First-principles data

SiCl adsorbed on Co/Si-terminated CoSi(100) | optB88-vdW//rev-vdW-DF2 (remark: the same calculation in rev-vdW-DF2 missed its lab check) | formation energy w.r.t. SiH₄(g) + HCl(g) + H₂(g): -1.40 eV
tantalum carbide (TaC) (Fm3̄m), F bound to the Ta vacancy | r²SCAN (remark: not checked against measurements) | log₁₀ c_v for 50% F trapping at 100 °C (c_v in vacancies per host atom): -38.9 | log₁₀ c_v for 50% F trapping at 400 °C (c_v in vacancies per host atom): -21.9 | log₁₀ c_v for 50% F trapping at 800 °C (c_v in vacancies per host atom): -14.0
freestanding anatase (I41/amd) TiO₂ (001) slab with 8 cation layers, bare surfaces | one-shot HSE06 on r2SCAN+rVV10 orbitals and geometries (remark: not checked against measurements; these methods wrongly put other TiO2 phases below rutile) | energy above the bulk P42/mnm rutile phase: 150.5 meV per cation | parent-crystal energy referenced to the bulk P42/mnm rutile phase: -90.5 meV per cation
pair of neutral Sb and Re atoms in vacuum, antimony projectile, rhenium target at rest, energies in the laboratory system, classical scattering by the repulsive branch of the lowest state identified | scalar-relativistic r2SCAN (remark: not checked against measurements) | nuclear stopping cross-section S_n(E) at E = 165 eV: 449 eV Å² | nuclear stopping cross-section S_n(E) at E = 496 eV: 873 eV Å² | nuclear stopping cross-section S_n(E) at E = 1654 eV: 1670 eV Å² | nuclear stopping cross-section S_n(E) at E = 4962 eV: 2820 eV Å²
monoclinic (P21/c) HfO2 with Pb on 6.25% of the cation sites and compensating vacancies on 3.12% of the O sites, stress-free, one quasi-random Hf30Pb2O62 cell | LDA (remark: not checked against measurements) | short lattice constant of the pseudocubic cell: 5.053 Å | intermediate-length cell edge in the pseudocubic setting: 5.137 Å | longest pseudocubic lattice parameter: 5.251 Å
amorphous InGaZnO4 with 6.9 OH per nm², Cl atom (in Cl4Ta; bonded to Ta, and to In of the surface) of reacted TaCl5 (split into Cl4Ta (on In and O) and Cl (on Ga)), coverage 0.86 per nm² | r2SCAN ΔSCF on r2SCAN+rVV10 geometries (remark: not checked against measurements; one small patch, and a learned potential made the glass; the surface is metastable, as it has a lower form; other products may be lower) | Cl 2p3/2 core-level shift vs. the mean of the non-equivalent Ta-bonded Cl sites in gaseous TaCl₅: -2.57 eV | initial-state part of the Cl 2p3/2 shift (relative to Cl bonded to Ta in gaseous TaCl5, the mean over its unlike such atoms): -1.61 eV | final-state (screening) part of the Cl 2p3/2 shift (relative to Cl bonded to Ta in gaseous TaCl5, the mean over its unlike such atoms): -0.96 eV
CH₃C(CH₂)NH₂(ads) on NiSi(111) with Ni/Si termination | optB88-vdW//rev-vdW-DF2 (remark: the same calculation in rev-vdW-DF2 missed its lab check on binding energies) | harmonic free energy of adsorption at 10 Pa and 200 °C: -0.77 eV | harmonic free energy of adsorption at 10 Pa and 300 °C: -0.46 eV | harmonic free energy of adsorption at 10 Pa and 400 °C: -0.16 eV
gaseous BBr2I⁺, doublet, cation of: dibromoiodoborane | ωB97X-D3(BJ) | energy of zero-point vibrations: 0.151 eV
pair of neutral Cd and Re atoms in vacuum, lowest electronic state found, unrestricted calculation | scalar-relativistic r2SCAN (remark: spin-contaminated, so the true ground state's may differ) | net unpaired electron count at an internuclear distance of 0.4 Å: 3 | net unpaired electron count at an internuclear distance of 0.6 Å: 1
(0001) surface of β-Si₃N₄ with NH₂ and NH coverages of 6.0 and 6.0 nm⁻², surface N atom (bonded to 2 H and Si, and to Hf of the adsorbate; donating an H bond to N; 0.1 Å above the adsorbate-free surface's top heavy atom; one of 2 alike) beside the adsorbed product of the step N-HfCl(NH2)2* + NH3 → N-Hf(NH2)3* + HCl (earlier: HfCl4 binds at N-H and loses Cl as HCl, then NH3 replaces the grafted group's Cl with NH2, releasing HCl (twice)), surface coverage 0.67 nm⁻² | r2SCAN on r2SCAN+rVV10 geometries (remark: the product may have lower forms) | ground-state Bader charge of N: -1.64 e | final-state partial charge on N from Bader analysis, including the charge of the core hole: -1.42 e | highest minus lowest initial-state N 1s core-level shift (CLS) among like atoms: 0.06 eV
amorphous SiO₂ surface with an OH density of 4.1 nm⁻², reaction O-H* + HfCp(OMe)3 → O-Hf(OMe)3* + CpH (HfCp(OMe)3 = (cyclopentadienyl)trimethoxohafnium), 1.45 nm² of surface per supercell | r2SCAN+rVV10 (remark: one patch of a glass that a learned potential made; the reference surface relaxed to a lower form; the slab has a lower form) | newly formed Hf-O bond length in the product: 2.03 Å
iridium monosilicide (IrSi) (Pnma), C bound to the Si vacancy, 4-fold Ir-coordinated C, relative to the defect-free host, chemical potentials of diamond and pure Si | r2SCAN+rVV10 on rescaled r2SCAN geometries (remark: not checked against measurements) | solution energy without ZPE correction: 4.23 eV
pseudomorphic Pd on Cu(100) | r2SCAN+rVV10 (remark: this method missed its lab check on wetting; this method wrongly makes the bulk metal magnetic) | energy per atom to add ML 1, referenced to strain-free bulk metal (negative if wetting): -0.04 eV | ΔE per atom for adding monolayer 2 from unstrained bulk metal: 0.21 eV | ΔE per atom for adding monolayer 3 from unstrained bulk metal: 0.18 eV | γ(1 ML/substrate) − γ(bare substrate), with μ_metal = E_bulk: -0.11 J m⁻²
Si₂Cl₆ adsorbed on hydroxylated wurtzite ZnO(101̄0), with 3.0 terminal OH, 3.0 bridging OH and 3.0 H₂O per nm², undissociated, 0.75 molecules/nm² | r2SCAN+rVV10 (remark: at best metastable, as a reacted form is lower in r2SCAN+rVV10; a bond of the surface opens) | shortest Si-O bond length between adsorbate and surface: 1.66 Å | shortest H···Cl hydrogen-bond distance (surface O-H donor): 2.30 Å | largest Δr(Si–Cl) upon adsorption: 0.228 Å | largest Δr(Si–Si) upon adsorption: 0.049 Å
pair of neutral Be and Fe atoms in vacuum, lowest electronic state found, relative to the separated-atom limit | scalar-relativistic CCSD(T) (remark: not checked against measurements) | E_int at R = 0.1 Å: 7558.6 eV | E_int at R = 0.125 Å: 5295.3 eV | E_int at R = 0.15 Å: 3888.5 eV | E_int at R = 0.2 Å: 2262.5 eV | E_int at R = 0.25 Å: 1399.1 eV | E_int at R = 0.3 Å: 909.0 eV
CoHF₂ → CoF₂ + H (gas phase) | PBE0-D3(BJ)//ωB97X-D3(BJ) (remark: not checked against measurements) | bond cleavage energy at 0 K: 1.17 eV
tetragonal PbTiO₃(001) thin film (space group P4mm) with platinum (001) top and bottom electrodes shorted together, 17 cation planes thick, ending in PbO, fcc Pt strained to fit the film, abrupt single-domain model, with La in place of all the outermost cations at its top interface, polarized away from the top interface | LDA on r2SCAN+rVV10 geometries (remark: not checked against measurements; a band edge is near the Fermi level in r2SCAN+rVV10, so carriers may spill into the film) | out-of-plane electric field E_z inside the film (negative if antiparallel to P): -2.3 MV/cm
gas-phase reaction HfCpCl3 + Si(NH2)3 → HfCpCl2 + SiCl(NH2)3, second reactant: a molecular model of a K centre, which is a threefold Si with an unpaired electron; surface modeled: silicon nitride | transition-state theory with Eckart tunneling on PW6B95-D3(BJ)//ωB97X-D3(BJ) (remark: not checked against measurements; another of the model's groups binds in the highest saddle, which may lie too low; a far lower saddle may exist; overstated, as the saddle lies below the reactants; strong spin-orbit coupling is left out) | log10 of the high-pressure-limit rate constant (cm³ molecule⁻¹ s⁻¹) at 100 °C: -15.3 | log10 of the high-pressure-limit rate constant (cm³ molecule⁻¹ s⁻¹) at 200 °C: -15.7 | log10 of the high-pressure-limit rate constant (cm³ molecule⁻¹ s⁻¹) at 300 °C: -15.9 | log10 of the high-pressure-limit rate constant (cm³ molecule⁻¹ s⁻¹) at 400 °C: -16.0
adsorbate-free Ir(111), S atom (in F3S; bonded to 3 F, and to Ir of the surface) of reacted SF6 (split into F3S (on Ir) and 3 × F (on Ir)), surface coverage 0.98 nm⁻² | RPBE ΔSCF on r2SCAN+rVV10 geometries (remark: its lab check passed, but had no case like this; other products may be lower) | sulfur 2p3/2 electron binding energy below the Fermi level after calibration against a single experimental peak: 167.86 eV
antipolar orthorhombic (Pbca) ZrO2 with Y on 12.5% of the cation sites and compensating vacancies on 3.12% of the O sites, with the dopants filling adjacent cation planes in turn, normal to the polar phase's a axis, no applied stress or strain, modeled with a Zr₂₈Y₄O₆₂ cell | GGA-PBEsol | short lattice constant of the pseudocubic cell: 5.082 Å | intermediate-length cell edge in the pseudocubic setting: 5.115 Å | longest pseudocubic lattice parameter: 5.251 Å
wz-Ga₀.₇₅Sc₀.₂₅N with a cation-site In concentration of 12.5%, stress-free, one Ga₃₀Sc₁₂In₆N₄₈ SQS, most favourable unconstrained ferroelectric reversal path identified in a cell of 48 f.u. | r2SCAN+rVV10 | volume per cation site (TS): 25.44 Å³ | (c/a)_TS: 1.593 | computed energy gap (at the transition state): 2.20 eV
(001)-oriented polar orthorhombic Hf₀.₅Zr₀.₅O₂ (space group Pca2_1) between short-circuited titanium-terminated TiN(111) electrodes, 8 cation planes thick, ordered alloy, at +2% biaxial strain, rock-salt TiN strained to fit the film, abrupt single-domain model, polarization counted from cubic fluorite | spin-polarized r2SCAN+rVV10 on geometries relaxed without spin (remark: the same calculation in HSE06 missed its lab check; a band edge is near the Fermi level in r2SCAN+rVV10, so carriers may spill into the film) | n-type Schottky barrier with polarisation pointing away from the interface: 0.71 eV | Schottky barrier for electrons Φ_Bn (P toward the contact): 0.26 eV | depth of the valence-band maximum below the electrode Fermi level (P away from the interface): 3.89 eV | E_F − E_V at the interface that the polarisation points towards: 4.33 eV
Pca2_1 ZrO₂ (111) slab in vacuum (5 cation layers), polar c axis, +1.5% in-plane biaxial strain, unpassivated | r2SCAN+rVV10 (remark: not checked against measurements) | average bond length in cation layer 1 from the positive polar surface: 2.118 Å | average bond length in cation layer 2 from the positive polar surface: 2.142 Å | average bond length in cation layer 3 from the positive polar surface: 2.141 Å | average bond length in cation layer 4 from the positive polar surface: 2.145 Å | average bond length in cation layer 5 from the positive polar surface: 2.131 Å
non-crystalline SiO₂ with 1 mol of OH per 6 mol of Si (simulation cell Si₃₆O₇₅H₆), reaction Si-O + H2O → Si-OH + H-O of one molecule with one Si-O bond, initial state with the molecule next to one representative site: d(Si–O) = 1.62 Å, ∠Si–O–Si = 131°, attacked Si neighbors 4 O, leaving O neighbors 2 Si | r2SCAN+rVV10 (remark: the glass is a bond-switching model) | Si–O distance (attacked atom to leaving atom): 1.61 Å | Si···O separation of the attacked centre and the guest molecule's O: 5.18 Å | distance between the attacking molecule's oxygen and the transferring hydrogen: 0.97 Å | d(O_leaving–H_transferred): 4.98 Å